Calculated properties

Within DFT (r2SCAN), BaLiGe<sub>2</sub> [Pnma, #62] is found to have a superconducting temperature at other mu star (0.10) of 0.00 K and a superconducting temperature at other mu star (0.16) of 0.00 K.
Within PBEsol + SOC, MoWV [I4mm, #107] is found to have a superconducting temperature at other mu star (0.10) of 0.00 K and a superconducting temperature at other mu star (0.16) of 0.00 K.
Within DFT (r2SCAN), PdRuP [F-43m, #216] is found to have a superconducting temperature at other mu star (0.10) of 0.00 K and a superconducting temperature at other mu star (0.16) of 0.00 K.
Cu<sub>2</sub>SrSi<sub>2</sub> [I4/mmm, #139] was studied in DFT (r2SCAN), where its superconducting temperature at other mu star (0.10) equals 0.00 K and its superconducting temperature at other mu star (0.16) equals 0.00 K.
In<sub>2</sub>AuNa<sub>3</sub> [Fd-3m, #227] was studied in DFT (r2SCAN), where its superconducting temperature at other mu star (0.10) equals 1.1 K and its superconducting temperature at other mu star (0.16) equals 0.31 K.
Within PBEsol + SOC, RhAuZn2 [P4/mmm] is found to have a superconducting temperature at other mu star (0.10) of 0.00 K and a superconducting temperature at other mu star (0.16) of 0.00 K.
Within PBEsol + SOC, SnAgLi<sub>2</sub> [F-43m, #216] is found to have a superconducting temperature at other mu star (0.10) of 0.17 K and a superconducting temperature at other mu star (0.16) of 0.00 K.
Within DFT (r2SCAN), Y3Sc2Cu3 [Immm] is found to have a superconducting temperature at other mu star (0.10) of 1.9 K and a superconducting temperature at other mu star (0.16) of 0.60 K.